{"formula": "SnGeSSe", "sg": "No. 26", "case": "+0.5% uniaxial strain along [001]", "xc": "rev-vdW-DF2", "E(ε) − E(0) [meV/atom]": 0.075, "uniaxial normal stress (compression negative) [GPa]": 0.290}
{"formula": "ZnMgO2", "sg": "No. 187", "case": "-1.5% biaxial strain in the (10-10) plane, other dimensions held", "xc": "DFT (r2SCAN)", "E(ε) − E(0) [meV/atom]": 5.400, "half-trace of the in-plane stress tensor (compression negative) [GPa]": -5.154}
{"formula": "ZB indium phosphide", "case": "+2.4% shear strain between [110] and [001]", "xc": "DFT-PBE", "E(ε) − E(0) [meV/atom]": 1.978, "tangential stress [GPa]": 1.000}
{"formula": "VBiC2", "sg": "No. 186", "case": "-2.4% biaxial strain in the (0001) plane", "xc": "DFT (LDA)", "E(ε) − E(0) [meV/atom]": 19.83, "half-trace of the in-plane stress tensor (compression negative) [GPa]": -8.238}